Computed values

Calculations on an O atom (neighbours Ga at 1.83 Å (which has 4 O), Zn at 1.94 Å (4 O), In at 2.14 Å (5 O); H at 2.25 Å; 2.25 Å from the defect) at interstitial H (charge 0; as H on metal; nearest metals Zn at 1.7 Å, Ga at 2.1 Å, Zn at 2.8 Å, Ga at 3.2 Å and In at 3.4 Å) in amorphous phase of InGaZnO₄ (3 K/ps quench) with LAK on r²SCAN geometries (remark: a learned potential made the glass; this form is never the stable one in HSE06) yield a one-third of the trace of the ¹⁷O hyperfine tensor of -82.0 MHz, a smallest-magnitude principal component of the oxygen-17 hyperfine interaction of -59.0 MHz, an intermediate-magnitude principal value of the ¹⁷O hyperfine tensor of -60.0 MHz and a largest-magnitude ¹⁷O A-tensor principal component of -128 MHz.